Calculated properties

Compound & Symmetry & System & Theory & Result \\
\hline
intermetallic Cu$_2$PdZn$_4$ & I4/mmm, tetragonal & - & PBEsol & volume 14.2 Å³ per atom \\
sodium lithium tantalum sulfide (Na$_2$LiTaS$_4$) & P$\bar{4}$2m, tetragonal & -2% uniaxial strain along [100] & LDA & calculated smallest direct gap 3.176 eV \\
Al1 O7 Si2 Y1 & C2, monoclinic & - & r2SCAN+rVV10 & energy of formation -3.36 eV per atom \\
Mg2Ni3As & R-3m & - & SevenNet-0 (machine-learned potential) & volume 13.8 Å³ per atom \\